Simulation summary

* tetragonal InCd2AgO4 (I-42m, #121): r2SCAN meta-GGA density 6.518 g/cm³, average distance from each atom to its closest neighbor 2.131 Å, a 5.169 Å, cell length c 9.755 Å, average Cd-site bond length (4 nearest neighbors) 2.195 Å
* CsAuO2 (C2/m): HSE06 hybrid DFT density 7.131 g/cm³, average distance from each atom to its closest neighbor 2.280 Å, a 8.740 Å, unit cell dimension b 3.169 Å, cell length c 7.590 Å, interaxial angle β in the conventional cell 126.7 degrees